r²SCAN+rVV10 predicts that the reaction NH2(surface) + 1/2 F2(g) → F(surface) + 1/2 N2(g) + H2(g) on (0001) surface of AlN, three quarters of its topmost aluminum atoms capped by NH2 and the remainder by NH3, after exchanging 1.0 NH2 per square nanometer for fluorine (1.00 nm^2 surface supercell) (remark: not checked against measurements; the polar slab has an unscreened field) has a mean reaction energy (from zero up to this coverage) of -3.54 eV.

rev-vdW-DF2//r²SCAN+rVV10 gives the reaction 1/2 O2(g) → O(surface) on clean RuAl(110) surface after uptake of 23.9 O atoms/nm² (1.00 nm^2 surface supercell) (remark: r2SCAN+rVV10 missed its lab check; a rebuilt layer, which a real surface needn't reach; r2SCAN+rVV10's magnetism here may be an artefact) a mean reaction energy (from zero up to this coverage) of -3.79 eV and a mean reaction energy (from 16.0 per nm² up to this coverage) of -3.61 eV.